Compound	Symmetry	Case	Method	Remark	Zero-field splitting D (spin-spin part only) [MHz]	Size of the zero-field splitting E (spin-spin part only) [MHz]
4H-SiC	P63mc	C on Si's site next to Mg on Si's site, 4H polytype, charge 0, spin 1, on the hexagonal site of Si and the quasi-cubic site of Si, about C1 symmetry	DD-PBE0 on HSE06 geometries	such values missed their lab check; the ground state is unsure; not corrected for spin contamination	1174	231